Compound & Space group & System & Theory & Remark & Average volume per atom [Å³/atom] \\
\hline
Na2AlNiO4 & P2/m & at 6 GPa & MACE-MPA-0+D3(BJ) (machine-learned potential) & not the ground state & 9.2 \\